First-principles data

According to r2SCAN+D3(BJ), SnAcMgBr (space group R-3m) has a mass density of 5.696 g/cc, a mean nearest-neighbour distance of 3.074 Å, a lattice parameter a of 4.805 Å, a c lattice constant of 39.36 Å and an average distance from the Sn site to its 7 nearest neighbors of 3.092 Å.
According to r2SCAN, WVTiSi6 (space group Fmm2) has a mass density of 6.243 g/cc, a mean nearest-neighbour distance of 2.574 Å, a lattice parameter a of 4.507 Å, a length of lattice vector b of 7.893 Å, a c lattice constant of 13.49 Å and an average distance from the Ti site to its 10 nearest neighbors of 2.621 Å.
According to r2SCAN, In3Ni3Rh3Sc2Y (space group Imm2) has a mass density of 8.492 g/cc, a mean nearest-neighbour distance of 2.722 Å, a lattice parameter a of 4.566 Å, a length of lattice vector b of 13.70 Å, a c lattice constant of 6.303 Å and an average distance from Sc to its 8 nearest neighbors of 2.739 Å.
At the r2SCAN level, MgBaOPo (space group P63mc) shows a mass density of 5.617 g/cc, a mean nearest-neighbour distance of 2.333 Å, a lattice parameter a of 4.464 Å, a c lattice constant of 13.25 Å and a mean radius of the first coordination shell around the magnesium site of 1.894 Å.
At the r2SCAN level, LuSbO4 (space group C2/m) shows a mass density of 6.764 g/cc, a mean nearest-neighbour distance of 1.968 Å, a lattice parameter a of 13.44 Å, a length of lattice vector b of 3.969 Å, a c lattice constant of 6.946 Å and a ∠(a, c) of the conventional cell of 107.0 deg.
According to r2SCAN, Al2AgPt2Zr3Mg (space group Amm2) has a mass density of 8.504 g/cc, a mean nearest-neighbour distance of 2.713 Å, a lattice parameter a of 3.601 Å, a length of lattice vector b of 12.65 Å, a c lattice constant of 7.288 Å and an average distance from the Ag site to its 9 nearest neighbors of 2.749 Å.
At the HSE06 level, SrNa2SbF (space group P4/mmm) shows a mass density of 3.872 g/cc, a mean nearest-neighbour distance of 2.629 Å, a lattice parameter a of 4.797 Å, a c lattice constant of 5.112 Å and an average distance from the Sb site to its 12 nearest neighbors of 3.468 Å.
According to r2SCAN, InCuMgS3 (space group Cm) has a mass density of 3.808 g/cc, a mean nearest-neighbour distance of 2.360 Å, a lattice parameter a of 13.09 Å, a length of lattice vector b of 3.970 Å, a c lattice constant of 5.529 Å and a ∠(a, c) of the conventional cell of 114.9 deg.
At the r2SCAN level, Sc4HfTiCo6 (space group I4/mmm) (remark: doubtful) shows a mass density of 6.921 g/cc, a mean nearest-neighbour distance of 2.669 Å, a lattice parameter a of 4.403 Å, a c lattice constant of 18.81 Å and an average distance from the Ti site to its 8 nearest neighbors of 2.639 Å.
Experimentally, AlMo3 (Pm-3n) has a density of 8.619 g/cm³ (X-ray). According to r2SCAN, AlMo3 (space group Immm) has a mass density of 8.507 g/cc, a mean nearest-neighbour distance of 2.654 Å, a lattice parameter a of 3.173 Å, a length of lattice vector b of 4.408 Å, a c lattice constant of 8.788 Å and an average distance from the Al site to its 14 nearest neighbors of 2.896 Å.
At the r2SCAN level, WRuAl2 (space group P4/mmm) shows a mass density of 9.718 g/cc, a mean nearest-neighbour distance of 2.723 Å, a lattice parameter a of 3.907 Å, a c lattice constant of 3.793 Å and an average distance from the Al site to its 12 nearest neighbors of 2.736 Å.
According to PBEsol, Ca2NiCu (space group Amm2) has a mass density of 3.864 g/cc, a mean nearest-neighbour distance of 2.647 Å, a lattice parameter a of 4.038 Å, a length of lattice vector b of 4.088 Å, a c lattice constant of 10.54 Å and an average distance from the Ca site to its 7 nearest neighbors of 3.007 Å.
As measured, unstrained Nb3Ge (β-W type, Pm-3n) has a density of 8.47 g/cm³ (X-ray density). At the r2SCAN level, A15 niobium-germanium (under uniaxial strain of +1.5% in the [110] direction) shows a mass density of 8.519 g/cc, a mean nearest-neighbour distance of 2.649 Å, a largest Ge–ligand distance in the first coordination shell of 2.893 Å and a mean ε_trans of -0.525 %.
At the PBEsol level, GaLa3C (space group Pm-3m) shows a mass density of 6.227 g/cc, a mean nearest-neighbour distance of 2.763 Å, a lattice parameter a of 5.103 Å and an average distance from the La site to its 2 nearest neighbors of 2.552 Å.
According to r2SCAN, AlPt2Nb (space group P4/mmm) has a mass density of 13.91 g/cc, a mean nearest-neighbour distance of 2.674 Å, a lattice parameter a of 2.874 Å, a c lattice constant of 7.374 Å and an average distance from the Pt site to its 13 nearest neighbors of 2.827 Å.
At the r2SCAN+D3(BJ) level, Zn4TeSeCl4 (space group C2/m) shows a mass density of 4.573 g/cc, a lattice parameter a of 18.61 Å, a length of lattice vector b of 3.602 Å, a c lattice constant of 6.912 Å, a ∠(a, c) of the conventional cell of 107.1 deg and an average distance from Se to its 6 nearest neighbors of 2.644 Å.
According to r2SCAN, ZnLiNaSiSe4 (space group Pc) has a mass density of 3.668 g/cc, a mean nearest-neighbour distance of 2.395 Å, a lattice parameter a of 6.658 Å, a length of lattice vector b of 6.975 Å, a c lattice constant of 10.81 Å and a ∠(a, c) of the conventional cell of 127.6 deg.
At the HSE06 level, SnCd4S5 (space group Imm2) shows a mass density of 4.481 g/cc, a mean nearest-neighbour distance of 2.569 Å, a lattice parameter a of 4.177 Å, a length of lattice vector b of 21.77 Å, a c lattice constant of 5.939 Å and an average distance from the S site to its 4 nearest neighbors of 2.604 Å.
According to r2SCAN, InZrLu2 (space group P4/mmm) has a mass density of 9.089 g/cc, a mean nearest-neighbour distance of 3.226 Å, a lattice parameter a of 3.436 Å, a c lattice constant of 8.605 Å and an average distance from the Lu site to its 12 nearest neighbors of 3.309 Å.
According to r2SCAN, InLaS2 (space group R-3m) has a mass density of 3.874 g/cc, a mean nearest-neighbour distance of 2.823 Å, a lattice parameter a of 4.276 Å, a c lattice constant of 25.81 Å and an average distance from the In site to its 2 nearest neighbors of 2.801 Å.
At the r2SCAN level, VZrHf2N4 (space group P-6m2) shows a mass density of 10.48 g/cc, a mean nearest-neighbour distance of 2.208 Å, a lattice parameter a of 3.069 Å, a c lattice constant of 10.79 Å and an average distance from the V site to its 6 nearest neighbors of 2.156 Å.
At the PBEsol level, AlGaInBN4 (space group I-4) shows a mass density of 5.566 g/cc, a mean nearest-neighbour distance of 1.764 Å, a lattice parameter a of 4.366 Å, a c lattice constant of 8.713 Å and a mean nearest-neighbour distance of N of 1.624 Å.
According to r2SCAN, Cu5Ti (space group Cmmm) has a mass density of 8.194 g/cc, a mean nearest-neighbour distance of 2.538 Å, a lattice parameter a of 3.772 Å, a length of lattice vector b of 10.85 Å, a c lattice constant of 3.620 Å and an average distance from the Cu site to its 12 nearest neighbors of 2.593 Å.
At the r2SCAN level, Bi2Ca2Ba3O2 (space group P-4m2) shows a mass density of 5.676 g/cc, a mean nearest-neighbour distance of 2.802 Å, a lattice parameter a of 5.174 Å, a c lattice constant of 10.29 Å and an average distance from the Ba site to its 2 nearest neighbors of 2.599 Å.